First-principles data

Sr$_2$AuBi (P4/mmm, No. 123) by rev-vdW-DF2 -> DOS within ~0.4 eV of E$_F$ 0.340 states/eV per atom
Pb$_2$Sn$_2$MgCdSe$_6$ (C2, No. 5) by hybrid DFT (HSE06) -> energy relative to the composition-weighted average of PbSnCdSe$_3$ and PbSnMgSe$_3$ in their Imm2 forms -0.671 meV/atom
SrGeF6 (Fm-3m), (110) surface, 5.9 Å film by DFT (r2SCAN) -> electron affinity 2.45 eV
Ti$_4$C (R$\bar{3}$m, No. 166) by DFT (PBEsol) -> DOS within ~0.2 eV of E$_F$ 1.129 states/eV per atom